First-principles data

PBE run on CeZr₂Si₂H (P4/mmm) finished: formation energy = -0.70 eV per atom
PBE run on BaPtIn₂ (Cmcm) finished: formation energy = -0.65 eV per atom
PBE run on PrAlSi (I4₁md) finished: formation energy = -0.66 eV per atom
r2SCAN run on Ca₃MgCo₂Ni₆ (R3m) finished: formation energy = -0.06 eV per atom
r²SCAN+rVV10 run on Lu2TeO6 (P21212) finished: formation energy = -2.79 eV per atom
r2SCAN run on LaCuBiSb (P4/nmm) finished: formation energy = -0.69 eV per atom
r2SCAN run on Sc₃BeZn₂Al₃ (C2/m) finished: formation energy = -0.41 eV per atom
r²SCAN+U run on Li₂Fe₄O₇ (P1̄) finished: formation energy = -1.80 eV per atom
r2SCAN run on Hf₂In₅ (P4/mbm) finished: formation energy = -0.25 eV per atom
r²SCAN+U run on Na2Fe3F8 (R-3m) finished: formation energy = -2.65 eV per atom
r2SCAN run on Cs2Nb2O3N2 (C2/m) finished: formation energy = -1.96 eV per atom
r2SCAN run on Mn₃Ni₄Cu₂Ga₃ (Immm) finished: formation energy = -0.30 eV per atom
r2SCAN run on W₂NiBeSi₂ (Cmcm) finished: formation energy = -0.34 eV per atom
r2SCAN run on Ti₃VC₄ (Pm3̄m) finished: formation energy = -0.86 eV per atom
r²SCANh run on ordered SiSe₀.₅S₁.₅ (Cm) finished: formation energy = -0.72 eV per atom
r²SCAN+rVV10 run on Sn₄GeTe₄Se (R3m) finished: formation energy = -0.25 eV per atom
r²SCAN+rVV10 run on Zr2Te3Br (P21/m) finished: formation energy = -1.15 eV per atom
PBE run on Ta₄VGe₃B (Cmcm) finished: formation energy = -0.41 eV per atom
r2SCAN run on Zr₅PbBi₂ (Ama2) finished: formation energy = -0.40 eV per atom
r2SCAN run on RbAsF₆ (R3̄) finished: formation energy = -2.65 eV per atom
r2SCAN run on Li₄PdO₄ (C2/m) finished: formation energy = -1.59 eV per atom
r2SCAN run on TiFeBe₄ (P6̄m2) finished: formation energy = -0.14 eV per atom
r2SCAN run on Rb₂Pd₅O₁₀ (C2/m), nonmagnetic calculation finished: formation energy = -0.73 eV per atom
PBE run on NaIn₂GaF₆ (Fm3̄m) finished: formation energy = -2.29 eV per atom
HSE06 run on AlRuO₄ (I4₁md) finished: formation energy = -1.82 eV per atom
PBE run on Li₂FeO₄ (I4̄2d) finished: formation energy = -1.48 eV per atom
r2SCAN run on Rb₃GaP₂ (Immm) finished: formation energy = -0.53 eV per atom
r2SCAN run on LaPtSb (F4̄3m) finished: formation energy = -1.30 eV per atom
r²SCAN+rVV10 run on Ca₃U₂O₉ (C2/c) finished: formation energy = -3.37 eV per atom
r2SCAN run on MgThN₂ (I4₁/amd), nonmagnetic calculation finished: formation energy = -1.34 eV per atom
r2SCAN run on MnGaAl (P4/mmm) finished: formation energy = -0.15 eV per atom
PBE run on Cs2CdTe2 (Ibam), no spin finished: formation energy = -0.92 eV per atom